Calculated properties

Calculations on the reaction Si-CH3 + H2S → Si-SH + CH4 of one molecule with one Si-CH3 bond in a-SiC:H (42 at.% H, Si₄₀C₄₄H₆₀) (averaged over 3 representative bonds) with rev-vdW-DF2 on r2SCAN+rVV10 geometries (remark: barely checked against measurements; the glass is a bond-switching model; probably about 0.2 eV too low, to judge by coupled cluster on molecules) yield an energy of the activated complex relative to the free gas and the bare glass of 2.29 eV and an activation energy relative to the molecule's lowest-energy state next to the bond of 1.81 eV.
Calculations on the reaction Al-O + NH3 → Al-NH2 + H-O of one molecule with one Al-O bond in Al₃O₃N (amorphous) (one site chosen for a low TS energy: bond length 1.98 Å, Al under attack bound to 4 O and 1 N, departing O bound to 3 Al at 89° and 138° from the bond) with rev-vdW-DF2 on r2SCAN+rVV10 geometries (remark: barely checked against measurements; a learned potential made the glass; other bonds change too; probably about 0.2 eV too low, to judge by coupled cluster on molecules; the search is unsure in glasses with a metal; the attacked bond doesn't fully break; a higher saddle may lie on the way) yield an energy of the activated complex relative to the free gas and the bare glass of 1.30 eV.
Calculations on the reaction Ga-O + H2O → Ga-OH + H-O of one molecule with one Ga-O bond in amorphous InGaZnO4 (at one 1.87 Å bond picked as typical, with the attacked Ga bonded to 5 O, and the leaving O to 1 Ga, 2 Zn and 1 In at angles of 103°, 106° and 131° to the bond) with r2SCAN+rVV10 (remark: barely checked against measurements; a learned potential made the glass; other bonds change too; probably about 0.2 eV too low, to judge by coupled cluster on molecules; the search is unsure in glasses with a metal; the attacked bond doesn't fully break) yield an energy of the activated complex relative to the free gas and the bare glass of 0.89 eV.
With r2SCAN on r2SCAN+rVV10 geometries, we obtain for the reaction Si-N + H2 → Si-H + H-N of one molecule with one Si-N bond in Hf₂Si₂O₅N₂ (amorphous) (averaged over 3 representative bonds) (remark: barely checked against measurements; a learned potential made the glass; probably about 0.2 eV too low, to judge by coupled cluster on molecules; the search is unsure in glasses with a metal; many such bonds gave no path; at some sites the attacked bond doesn't fully break; at some sites a higher saddle may lie on the way) an energy of the activated complex relative to the free gas and the bare glass of 2.78 eV and an activation energy relative to the molecule's lowest-energy state next to the bond of 2.53 eV.
Calculations on the reaction Si-OH + HBr → Si-Br + H2O of one molecule with one Si-OH bond in amorphous SiO2 with one OH group to six Si (modelled as Si36O75H6) (at one 1.61 Å bond picked as typical, with the attacked Si bonded to 4 O, and the leaving O to 1 H and 1 Si at an angle of 121° to the bond) with rev-vdW-DF2 on r2SCAN+rVV10 geometries (remark: barely checked against measurements; the glass is a bond-switching model; probably about 0.2 eV too low, to judge by coupled cluster on molecules; the highest of 2 saddles; includes a lasting rearrangement of the glass; a higher saddle may lie on the way) yield an energy of the activated complex relative to the free gas and the bare glass of 1.00 eV.
Calculations on the reaction Nb-O + H2S → Nb-SH + H-O of one molecule with one Nb-O bond in Nb₂O₅ (amorphous) (minimum encountered when sampling such bonds) with r2SCAN+rVV10 (remark: barely checked against measurements; a learned potential made the glass; probably about 0.2 eV too low, to judge by coupled cluster on molecules; the search is unsure in glasses with a metal; the molecule may have easier ways to react; the attacked bond doesn't fully break; a higher saddle may lie on the way) yield an energy of the activated complex relative to the free gas and the bare glass of -0.08 eV.
Calculations on the reaction W-O + NH3 → W-NH2 + H-O of one molecule with one W-O bond in amorphous WO3 (at one 1.93 Å bond picked as typical, with the attacked W bonded to 6 O, and the leaving O to 2 W at an angle of 109° to the bond) with r2SCAN on r2SCAN+rVV10 geometries (remark: barely checked against measurements; a learned potential made the glass; its cells are open ones, with large voids; probably about 0.2 eV too low, to judge by coupled cluster on molecules; the search is unsure in glasses with a metal; the attacked bond doesn't fully break) yield an energy of the activated complex relative to the free gas and the bare glass of 0.82 eV and an activation energy relative to the molecule's lowest-energy state next to the bond of 1.41 eV.
Calculations on the reaction Si-N + HBr → Si-Br + H-N of one molecule with one Si-N bond in amorphous SiBCN (hydrogen content 8 at.%, cell composition Si₂₈B₂₄N₅₄C₈H₁₀) (minimum encountered when sampling such bonds) with r2SCAN+rVV10 (remark: barely checked against measurements; the glass is a bond-switching model; this glass's gap and easiest reactions may be those of defects; probably about 0.2 eV too low, to judge by coupled cluster on molecules; the molecule may have easier ways to react; may be too high, as the bonds picked for it gave no value; the attacked bond doesn't fully break) yield an energy of the activated complex relative to the free gas and the bare glass of 6.82 eV.
With rev-vdW-DF2 on r2SCAN+rVV10 geometries, we obtain for the reaction Si-N + HBr → Si-Br + H-N of one molecule with one Si-N bond in Si₄O₅N₂ (amorphous) (attack at Si bearing 2 O and 2 N, one 1.73 Å bond chosen as representative, leaving N attached to 3 Si with its other bonds 107° and 129° from it) (remark: barely checked against measurements; a learned potential made the glass; probably about 0.2 eV too low, to judge by coupled cluster on molecules; the highest of 2 saddles; the attacked bond doesn't fully break) an energy of the activated complex relative to the free gas and the bare glass of 1.67 eV and an activation energy relative to the molecule's lowest-energy state next to the bond of 2.06 eV.
Calculations on the reaction Si-O + NH3 → Si-NH2 + H-O of one molecule with one Si-O bond in TiSi₂O₆ (amorphous) (one site chosen for a low-lying TS, bond length 1.64 Å, attacked Si neighbors: 4 O, leaving O neighbors: 1 Si + 1 Ti, Si–O–Ti angle: 140°) with r2SCAN on r2SCAN+rVV10 geometries (remark: barely checked against measurements; a learned potential made the glass; probably about 0.2 eV too low, to judge by coupled cluster on molecules; the search is unsure in glasses with a metal) yield an energy of the activated complex relative to the free gas and the bare glass of 0.06 eV.
Calculations on the reaction C=C + HBr → C(Br)-CH of one molecule with one C=C bond in amorphous hydrogenated carbon (a-C:H) containing 36 at.% hydrogen (C₉₆H₅₄ model) (at a typical 1.32 Å C=C bond, attacked C bonded to 3 C, the other C bonded to 3 C at 116° and 126° to the bond) with r2SCAN+rVV10 (remark: barely checked against measurements; the glass is a bond-switching model; probably about 0.2 eV too low, to judge by coupled cluster on molecules) yield an energy of the activated complex relative to the free gas and the bare glass of 1.93 eV.
Calculations on the reaction S-S + HBr → S-Br + H-S of one molecule with one S-S bond in GeS₂ (amorphous) (at one 2.06 Å bond picked for a low transition state, with the attacked S bonded to 1 S and 1 Ge, and the leaving S to 2 S at an angle of 107° to the bond) with r2SCAN+rVV10 (remark: barely checked against measurements; a learned potential made the glass; probably about 0.2 eV too low, to judge by coupled cluster on molecules; the highest of 3 saddles; a higher saddle may lie on the way) yield an energy of the activated complex relative to the free gas and the bare glass of 0.86 eV and an activation energy relative to the molecule's lowest-energy state next to the bond of 1.20 eV.